Crystal & Space group & System & Theory & Remark & Result \\
\hline
Cu$_3$Ag$_3$P$_2$S$_8$ & P1 & Co$_\text{Cu}$ (site 2 of 3), substitution level 1/6 & r²SCAN & - & total spin moment m$_s$ of the cell 2 μB; maximum spin magnetic moment on a single atom 1.809 μB \\
GaTi$_4$SiC$_2$ & P-6m2 & - & revTPSS & - & D(E) averaged from about 0.4 eV below to about 0.4 eV above E$_F$ 0.370 states/eV per atom \\
Bi$_2$Sc$_2$Sr$_2$S & I4/mmm & (100)-oriented surface, t$_{film}$ = 9.7 Å & r²SCAN & - & average nearest-neighbor distance 2.781 Å; slab thickness between the outermost nuclei 7.939 Å; shortest interatomic distance d$_{min}$ 2.429 Å \\
AuLa$_2$ & Pnma & (001)-oriented surface, t$_{film}$ = 18.8 Å & r²SCAN & - & average nearest-neighbor distance 3.026 Å; slab thickness between the outermost nuclei 17.37 Å; shortest interatomic distance d$_{min}$ 2.963 Å \\
BaCuAs & P63/mmc & neutral As vacancy, 24-atom cell, from the pure elements & PET-MAD-S 1.6 (machine-learned potential) & - & ΔE$_f$ 4.01 eV \\
AuSr$_8$As$_5$ & I-4 & Vac$_\text{As}$[0] (site 2 of 2), pure-element reservoirs, 28-atom supercell & r2SCAN+rVV10 & doubtful: it includes the strain energy of another functional's geometry & ΔE$_f$ 3.49 eV \\
Ga$_3$InN$_3$As & Cm & (010)-oriented surface, t$_{film}$ = 5.2 Å & optB88-vdW & - & ionization potential 5.50 eV \\
Sn$_2$Ni$_2$Sr$_2$N & C2/m & (010)-oriented surface, t$_{film}$ = 6.2 Å & r2SCAN+rVV10 & - & work function Φ 3.57 eV \\
Ir$_8$ZrY$_3$ & Cm & Ca$_\text{Y}$ (next to 12 Ir, 1 Y and 3 Zr), substitution level 1/9 & PBEsol & - & D(E) averaged from about 0.4 eV below to about 0.4 eV above E$_F$ 0.734 states/eV per atom \\
Mo$_2$WTi$_3$B$_4$ & Amm2 & N$_\text{i}$[0], pure-element reservoirs, 30-atom supercell & r2SCAN-L & doubtful: it includes the strain energy of another functional's geometry & ΔE$_f$ -0.19 eV \\
CdZn4Se2Te3 & Cm & - & PBEsol & - & cell volume per atom 26.7 A^3/atom \\
FePd4 & I4/m & (110) surface, 4.3 Å film & r²SCAN & - & magnetization M 0.95 μ_B/atom \\
Cu2HoSi2 & I4/mmm & neutral Va_Ho defect, simulation box of 25 atoms & HSE06 & - & D(E) averaged from about 0.4 eV below to about 0.4 eV above E$_F$ 0.226 states/eV per atom; spin polarization P close to the Fermi level 0.27 %; total spin moment m$_s$ of the cell 16.1 μB; maximum spin magnetic moment on a single atom 4.039 μB \\
ordered RbMg$_{0.5}$Cd$_{0.5}$F$_3$ & Fm-3m & Hg$_\text{Cd}$, substitution level 1/4 & LDA & doubtful: it includes the strain energy of another functional's geometry & substitution energy E$_{sub}$ 2.48 eV \\
ordered In$_{0.4}$Ga$_{0.2}$Al$_{0.4}$P$_{0.6}$Sb$_{0.4}$ & C2 & - & HSE06 & - & density 4.455 g cm⁻³; average nearest-neighbor distance 2.508 Å; lattice parameter along the a axis 5.912 Å; b-axis lattice constant 29.43 Å; c lattice constant 5.911 Å; conventional-cell β 90.03 deg \\
In$_2$Au$_5$ & C2/c & (001)-oriented surface, t$_{film}$ = 3.8 Å & PBEsol & - & average nearest-neighbor distance 2.675 Å; slab thickness between the outermost nuclei 4.135 Å; shortest interatomic distance d$_{min}$ 2.630 Å \\
PtMoHf$_2$Si$_2$ & Pmn2$_1$ & - & HSE06 & - & D(E) averaged from about 0.4 eV below to about 0.4 eV above E$_F$ 0.406 states/eV per atom \\
FeRuSr$_2$O$_6$ & C2/m & Vac$_\text{Sr}$[0], pure-element reservoirs, 40-atom supercell & PBEsol & doubtful & ΔE$_f$ 6.31 eV \\
Au4Zn & R-3m & - & HSE12s & - & D(E) averaged from about 0.2 eV below to about 0.2 eV above E$_F$ 0.207 states/eV per atom \\
Zr4V4RuNi3 & Amm2 & - & HSE06 & - & D(E) averaged from about 0.4 eV below to about 0.4 eV above E$_F$ 0.792 states/eV per atom \\
GaMg$_4$Ba$_5$ & P4/mmm & - & HSE06 & - & theoretical energy gap 0.00 eV \\
IrCa$_6$Sr$_2$ & Fm-3m & (111)-oriented surface, t$_{film}$ = 13.0 Å & PBEsol & doubtful & D(E) averaged from about 0.2 eV below to about 0.2 eV above E$_F$ 0.846 states/eV per atom \\
Sc$_2$SbSe & P-6m2 & (11-20)-oriented surface, t$_{film}$ = 3.9 Å & LDA & doubtful: it includes the strain energy of another functional's geometry & γ$_{surf}$ 0.78 J/m² \\
MoTiS$_2$Te$_2$ & P-6m2 & Vac$_\text{S}$[0], 24 atoms/cell & r2SCAN+rVV10 & - & D(E) averaged from about 0.4 eV below to about 0.4 eV above E$_F$ 0.454 states/eV per atom; total spin moment m$_s$ of the cell 0.001 μB; maximum spin magnetic moment on a single atom 0.000 μB \\